According to PBEsol, Ti at the Ta position (Ti(Ta)) in rhombohedral Li2TaBiO6 (space group R3) (site fraction 1/4) has a total spin magnetic moment of the cell of 1 Bohr magnetons and a maximum site-projected spin moment of 0.170 Bohr magnetons.
According to r2SCAN+rVV10, W at the Zr position (W(Zr)) in cubic perovskite BZO (site fraction 1/8) has a total spin magnetic moment of the cell of 2 Bohr magnetons and a maximum site-projected spin moment of 0.932 Bohr magnetons.
At the PBEsol level, Pb at the In position (Pb(In)) in monoclinic In2MnZr2S6 (space group C2/m) (site fraction 1/6) (remark: not the ground state) shows a total spin magnetic moment of the cell of 14 Bohr magnetons and a maximum site-projected spin moment of 4.058 Bohr magnetons.
According to r2SCAN, Se substituting for Sb (site 2 of 2) in Cs3RbAu2Sb2 (space group Pm) (1 in 8) (remark: doubtful) has a total spin magnetic moment of the cell of 0.250 Bohr magnetons and a maximum site-projected spin moment of 0.020 Bohr magnetons.